Calculations on W5As4 (I4/m, tetragonal) with PET-OMAD-S (machine-learned potential) yield a volume of 17 Å³/atom. With PBEsol, we obtain for CoNiAl6 (P-6m2, hexagonal) a volume of 14 Å³/atom. Calculations on C2N4O4Te3 (C2/c, monoclinic) with r2SCAN+D3(BJ) yield a volume of 18 Å³/atom. Calculations on Ti6ZnSn (P4/mmm, tetragonal) with PBEsol yield a volume of 16 Å³/atom.